Computed values

Within r2SCAN+rVV10, Cu3 Hf1 Li1 S4 (R3m) is found to have a density of 5.63 g/cc, an energy relative to the most stable decomposition products of 77 meV/atom, a cohesive energy of 4.59 eV atom⁻¹ and an electronic density of states at the Fermi level N(E_F) of 0.23 per eV per atom.